Computed values

- Cu3PSSe3 (No. 8): MN15 cell volume per atom 19.9 Å^3/atom